Simulation summary

Li₂NaAs in Fm3̄m, no. 225
functional: PET-OMAD-S+D3(BJ) (machine-learned potential)
cell volume per atom: 15.0 Å³ per atom

Heusler Ni₂CuSn
functional: MACE-MPA-0 (machine-learned potential)
Hill shear modulus: 27.97 GPa
Young's modulus (Voigt–Reuss–Hill average): 79.08 GPa
elastic constant C11: 153.3 GPa
elastic constant C12: 152.2 GPa
elastic constant C44: 90.65 GPa
Poisson's ratio (Voigt–Reuss–Hill average): 0.414

Mn₃Fe₃Ga₂ in Amm2, no. 38, +3% isotropic strain within the (010) plane
functional: PBEsol
lattice parameter a: 4.206 angstrom
lattice parameter b: 4.946 angstrom
cell length c: 9.097 angstrom
calculated density: 8.278 g/cc
average nearest-neighbour interatomic distance: 2.419 angstrom
shortest Mn nearest-neighbour distance: 2.356 angstrom

CdMnSSe in Cm, no. 8
functional: PET-OMat-S (machine-learned potential)
remark: doubtful
ΔH_f: -0.54 eV atom⁻¹

TiNbN₂ in P4/mmm, no. 123, -2.4% isotropic strain within the (001) plane
functional: optB86b-vdW
electronic DOS in a window of about ±0.2 eV centered on the Fermi energy: 0.447 states/eV per atom
mean carrier speed at the Fermi energy: 7.738 10⁵ m/s
strain-induced change in total energy: 28.28 meV per atom
average in-plane normal stress (+ tensile, − compressive): -19.55 GPa

rock-salt ScN
functional: r2SCAN+rVV10
theoretical band gap: 0.31 eV
measured: band gap 0.9 eV

AgAsO₂ in P4mm, no. 99, at the lattice parameters of AgSbO₂
functional: LDA
remark: doubtful
electronic DOS in a window of about ±0.2 eV centered on the Fermi energy: 0.178 states/eV per atom

BN, sheet, +2.25% biaxial strain in its plane
functional: PBE
average nearest-neighbour interatomic distance: 1.483 angstrom
separation of the outermost nuclei along the surface normal: 0.000 angstrom
shortest B nearest-neighbour distance: 1.483 angstrom
distance from B to its farthest first-shell neighbor: 1.483 angstrom

Al₂SeS, atomically thin sheet, at the lattice parameters of Ga₂SeS
functional: PBE
CBM depth below vacuum: 4.00 eV

FeCoNi₂B₂ in Fmm2, no. 42
functional: MS2
magnetic moment per atom: 0.67 μB/atom

Y2ScInN4 in Cm, +1% biaxial strain in the (001) plane
functional: r²SCAN
strain-induced change in total energy: 2.816 meV per atom
average in-plane normal stress (+ tensile, − compressive): 3.246 GPa

As₂PI in P3m1, no. 156
functional: revTPSS
electronic DOS in a window of about ±0.4 eV centered on the Fermi energy: 0.391 states/eV per atom

Si3Ge2 in R-3m
functional: rVV10
electronic DOS in a window of about ±0.2 eV centered on the Fermi energy: 0.429 states/eV per atom

Ga₄TeSe₂S in P3m1, no. 156
functional: MACE-MPA-0+D3(BJ) (machine-learned potential)
ΔH_f: -0.53 eV atom⁻¹

Nb3AlC2 in P63/mmc, -2% biaxial strain in the (0001) plane
functional: r²SCAN
lattice parameter a: 3.053 angstrom
cell length c: 19.48 angstrom
calculated density: 6.963 g/cc
average nearest-neighbour interatomic distance: 2.295 angstrom
shortest C nearest-neighbour distance: 2.173 angstrom
distance from C to its farthest first-shell neighbor: 2.211 angstrom

TmCo₂In₇ in I4/mmm, no. 139
functional: PBE
lattice parameter a: 4.494 angstrom
cell length c: 21.55 angstrom